Simulation summary

amorphous B57Si24Ca19 oxide by DFT-r2SCAN (remark: a learned potential made the glass) => total dielectric constant (electronic + ionic) 5.63
amorphous Al₀.₅₆Hf₀.₃₉Ti₀.₀₅O₁.₇₂ by r2SCAN with HSE06's shift (remark: a learned potential made the glass) => calculated optical gap E_opt from Tauc extrapolation 4.64 eV, refractive index at 633 nm 1.906
amorphous Fe₀.₆₄Co₀.₀₈Si₀.₀₆P₀.₂₂ by DFT-r2SCAN (remark: a learned potential made the glass) => density (d) 6.990 g/cc, mean coordination number ⟨r⟩ 12.0, mean bond length ⟨d⟩ 2.544 Å, formation energy E_f -0.162 eV per atom
amorphous Ge₀.₅Te₀.₃₆Se₀.₁₄ by r2SCAN with HSE06's shift (remark: a learned potential made the glass) => refractive index at 1550 nm 4.422
amorphous Ge₀.₁₇As₀.₁₁Sb₀.₂Se₀.₅₂ by r2SCAN+D3 (remark: a learned potential made the glass) => energy of formation -0.124 eV per atom
amorphous hafnium barium oxynitride (Ba/(Hf+Ba) = 0.32, N/(N+O) = 0.5) by r2SCAN with HSE06's shift (remark: a learned potential made the glass) => calculated optical gap E_opt from Tauc extrapolation 3.24 eV, refractive index at 633 nm 2.269
amorphous Fe₀.₃₄Co₀.₂₆Zr₀.₁₆B₀.₂₄ by DFT-r2SCAN (remark: a learned potential made the glass) => density (d) 7.351 g/cc, mean coordination number ⟨r⟩ 11.7, mean bond length ⟨d⟩ 2.528 Å, formation energy E_f -0.130 eV per atom
amorphous silicon zirconium lanthanum oxynitride (Zr/(Si+Zr+La) = 0.19, La/(Si+Zr+La) = 0.15, N/(N+O) = 0.59) by r2SCAN+rVV10 (remark: a learned potential made the glass) => density (d) 4.077 g/cc, E-modulus 131 GPa, mean cation coordination number 4.80, mean bond length ⟨d⟩ 2.005 Å, formation energy E_f -2.05 eV per atom